Task: estimate the rev-vdW-DF2//r2SCAN+rVV10 result for the reaction HF(g) → HF(surface, split or whole) on otherwise clean (101̄0) surface of β-Si₃N₄ at an adsorbed HF coverage of 6.8 nm⁻² (1.32 nm² cell) (remark: not checked against measurements; a rebuilt layer, which a real surface needn't reach).
Answer: mean reaction energy (from zero up to this coverage) -3.19 eV and mean reaction energy (from 4.5 per nm² up to this coverage) -0.85 eV

Task: estimate the r2SCAN+rVV10 result for the reaction HBr(g) → Br(surface) + 1/2 H2(g) on clean Cu(110) surface after uptake of 16.7 Br atoms/nm² (0.72 nm² cell) (remark: this method missed its lab check; a rebuilt layer, which a real surface needn't reach).
Answer: mean reaction energy (from zero up to this coverage) -0.95 eV

Task: estimate the r2SCAN+rVV10 result for the reaction HF(g) → HF(surface, split or whole) on α-cristobalite SiO₂(101) surface carrying 4.9 fluorine atoms per nm² that has then adsorbed 4.9 HF per nm² (1.63 nm² cell) (remark: not checked against measurements; a rebuilt layer, which a real surface needn't reach).
Answer: mean reaction energy (from zero up to this coverage) -0.62 eV and mean reaction energy (from 3.7 per nm² up to this coverage) -0.76 eV

Q: What does RPBE//r2SCAN+rVV10 give for the reaction HF(g) → HF(surface, split or whole) on restructured a-HfO₂ with F after adsorption of 5.0 HF molecules per nm² (1.20 nm² cell) (remark: not checked against measurements; a rebuilt layer, which a real surface needn't reach; one patch of a glass that a learned potential made)?
A: The mean reaction energy (from zero up to this coverage) is -0.74 eV and the mean reaction energy (from 3.3 per nm² up to this coverage) is -0.45 eV.

Task: estimate the r2SCAN+rVV10 result for the reaction 1/2 Cl2(g) → Cl(surface) on Ir(111), with a quarter layer of O in fcc hollows (2×2), after adsorbing 3.9 Cl per nm² (1.02 nm² cell) (remark: this method missed its lab check).
Answer: mean reaction energy (from zero up to this coverage) -1.73 eV

Task: estimate the rev-vdW-DF2//r2SCAN+rVV10 result for the reaction O(surface) + F2(g) → 2 F(surface) + 1/2 O2(g) on F-containing a-Al₂O₃ after O → 2 F exchange at 1.8 O/nm² (rearranged structure) (1.11 nm² cell) (remark: not checked against measurements; a rebuilt layer, which a real surface needn't reach; one patch of a glass that a learned potential made).
Answer: mean reaction energy (from zero up to this coverage) -4.38 eV

Task: estimate the RPBE//r2SCAN+rVV10 result for the reaction HCl(g) → Cl(surface) + 1/2 H2(g) on Cl/InP(110) with 16.3 Cl atoms nm⁻² adsorbed on the originally clean surface (1.47 nm² cell) (remark: r2SCAN+rVV10 missed its lab check on metals; a rebuilt layer, which a real surface needn't reach).
Answer: mean reaction energy (from zero up to this coverage) -0.23 eV

Task: estimate the rev-vdW-DF2//r2SCAN+rVV10 result for the reaction 1/2 N2(g) → N(surface) on clean Al(111) surface after uptake of 1.2 N atoms/nm² (0.83 nm² cell) (remark: r2SCAN+rVV10 missed its lab check; a rebuilt layer, which a real surface needn't reach).
Answer: mean reaction energy (from zero up to this coverage) -1.25 eV

Task: estimate the rev-vdW-DF2//r2SCAN+rVV10 result for the reaction H(g) → H(surface) on originally pristine wurtzite-type ZnO(101̄0) surface carrying 8.9 H adatoms per nm² (1.34 nm² cell) (remark: not checked against measurements).
Answer: mean reaction energy (from zero up to this coverage) -2.70 eV

Task: estimate the RPBE//r2SCAN+rVV10 result for the reaction HF(g) → HF(surface, split or whole) on initially bare bixbyite In2O3(111), after adsorbing 10.1 HF per nm² (1.78 nm² cell) (remark: not checked against measurements; a rebuilt layer, which a real surface needn't reach).
Answer: mean reaction energy (from zero up to this coverage) -0.71 eV and mean reaction energy (from 6.8 per nm² up to this coverage) -0.38 eV

Task: estimate the r2SCAN+rVV10 result for the reaction HCl(g) → HCl(surface, split or whole) on initially bare MgO(100) surface at HCl coverage of 5.7 nm⁻² (1.41 nm² cell) (remark: not checked against measurements; a rebuilt layer, which a real surface needn't reach).
Answer: mean reaction energy (from zero up to this coverage) -1.39 eV and mean reaction energy (from 2.8 per nm² up to this coverage) -1.34 eV

Task: estimate the rev-vdW-DF2//r2SCAN+rVV10 result for the reaction 1/2 H2(g) → H(surface) on 4H-SiC(0001), with one H on each top Si atom, after adsorbing 8.1 H per nm² (0.98 nm² cell) (remark: r2SCAN+rVV10 missed its lab check on metals; a rebuilt layer, which a real surface needn't reach; on the hexagonally stacked one of this polytype's two terraces).
Answer: mean reaction energy (from zero up to this coverage) 0.16 eV and mean reaction energy (from 6.1 per nm² up to this coverage) 0.00 eV

Task: estimate the r2SCAN+rVV10 result for the reaction O(surface) + Cl2(g) → 2 Cl(surface) + 1/2 O2(g) on Cl-substituted m-ZrO₂(1̄11), initially bare, with 6.8 O per nm² removed and 2 Cl added for each (1.33 nm² cell) (remark: not checked against measurements; a rebuilt layer, which a real surface needn't reach).
Answer: mean reaction energy (from zero up to this coverage) -0.31 eV

Task: estimate the HSE06//r2SCAN+rVV10 result for the reaction HCl(g) → HCl(surface, split or whole) on HCl-adsorbed Ge(100) (θ = 6.3 HCl/nm², clean starting surface: p(2×2), buckled dimers) (1.28 nm² cell) (remark: r2SCAN+rVV10 missed its lab check on metals; a rebuilt layer, which a real surface needn't reach).
Answer: mean reaction energy (from zero up to this coverage) -0.95 eV and mean reaction energy (from 4.7 per nm² up to this coverage) -0.07 eV

Q: What does rev-vdW-DF2//r2SCAN+rVV10 give for the reaction HF(g) → HF(surface, split or whole) on initially bare AlN(101̄0) surface at HF coverage of 9.7 nm⁻² (0.93 nm² cell) (remark: not checked against measurements; a rebuilt layer, which a real surface needn't reach)?
A: The mean reaction energy (from zero up to this coverage) is -2.60 eV and the mean reaction energy (from 6.5 per nm² up to this coverage) is -0.96 eV.

Task: estimate the rev-vdW-DF2//r2SCAN+rVV10 result for the reaction H(g) → H(surface) on clean Ni(111) surface after uptake of 19.2 H atoms/nm² (0.62 nm² cell) (remark: r2SCAN+rVV10 missed its lab check; its electronic state is in doubt).
Answer: mean reaction energy (from zero up to this coverage) -2.94 eV

Task: estimate the (RPA+rSE)@PBEsol//r2SCAN+rVV10 result for the reaction O(surface) + 2 HCl(g) → 2 Cl(surface) + H2O(g) on originally bare rutile-type SnO₂(110) slab with 2.3 O nm⁻² removed and 2 Cl added in place of each (1.29 nm² cell) (remark: not checked against measurements; sensitive to the slab's thickness).
Answer: mean reaction energy (from zero up to this coverage) -1.85 eV

Task: estimate the rev-vdW-DF2//r2SCAN+rVV10 result for the reaction H(surface) + 1/2 I2(g) → I(surface) + 1/2 H2(g) on I-exchanged Si(111):H (one H per top Si atom) with 0.9 H per nm² converted to I (1.15 nm² cell) (remark: r2SCAN+rVV10 missed its lab check on metals).
Answer: mean reaction energy (from zero up to this coverage) -1.01 eV

Q: What does r2SCAN+rVV10 give for the reaction HF(g) → F(surface) + 1/2 H2(g) on initially bare Si0.5Ge0.5(100), with buckled dimers (p(2×2)), after adsorbing 13.1 F per nm² (1.23 nm² cell) (remark: this method missed its lab check on metals; a rebuilt layer, which a real surface needn't reach; one random arrangement of the alloy)?
A: The mean reaction energy (from zero up to this coverage) is -1.60 eV.

Task: estimate the r2SCAN+rVV10 result for the reaction I(g) → I(surface) on initially bare Pt(111), after adsorbing 3.7 I per nm² (0.80 nm² cell) (remark: this method missed its lab check; r2SCAN+rVV10's magnetism here may be an artefact).
Answer: mean reaction energy (from zero up to this coverage) -2.98 eV

Task: estimate the RPBE//r2SCAN+rVV10 result for the reaction H2O(g) → O(surface) + H2(g) on O/TiN(100) with 2.8 O atoms nm⁻² adsorbed on the originally clean surface (0.71 nm² cell) (remark: not checked against measurements; a rebuilt layer, which a real surface needn't reach).
Answer: mean reaction energy (from zero up to this coverage) -0.39 eV

Task: estimate the r2SCAN+rVV10 result for the reaction Cl(g) → Cl(surface) on clean W(110) surface after uptake of 4.7 Cl atoms/nm² (0.85 nm² cell) (remark: this method missed its lab check).
Answer: mean reaction energy (from zero up to this coverage) -4.38 eV

Q: What does RPBE//r2SCAN+rVV10 give for the reaction O(surface) + H2S(g) → S(surface) + H2O(g) on initially bare anatase TiO2(101), after replacing 7.8 O per nm² by S (1.16 nm² cell) (remark: not checked against measurements)?
A: The mean reaction energy (from zero up to this coverage) is 0.63 eV and the mean reaction energy (from 5.2 per nm² up to this coverage) is 1.09 eV.

Task: estimate the r2SCAN+rVV10 result for the reaction 1/2 N2(g) → N(surface) on initially bare Mo(110), after adsorbing 10.7 N per nm² (0.84 nm² cell) (remark: this method missed its lab check; a rebuilt layer, which a real surface needn't reach).
Answer: mean reaction energy (from zero up to this coverage) -1.63 eV and mean reaction energy (from 7.2 per nm² up to this coverage) -1.05 eV

Task: estimate the rev-vdW-DF2//r2SCAN+rVV10 result for the reaction 1/2 Br2(g) → Br(surface) on initially bare NiSi(010), in the setting Pnma, whose b is the shortest axis, after adsorbing 14.2 Br per nm² (1.13 nm² cell) (remark: not checked against measurements; a rebuilt layer, which a real surface needn't reach; the starting surface has a lower form).
Answer: mean reaction energy (from zero up to this coverage) -1.27 eV and mean reaction energy (from 10.6 per nm² up to this coverage) -0.73 eV

Task: estimate the RPBE//r2SCAN+rVV10 result for the reaction HF(g) → F(surface) + 1/2 H2(g) on initially bare CoSi2(111), ending in a Si-Co-Si trilayer, after adsorbing 8.2 F per nm² (1.10 nm² cell) (remark: not checked against measurements).
Answer: mean reaction energy (from zero up to this coverage) -1.14 eV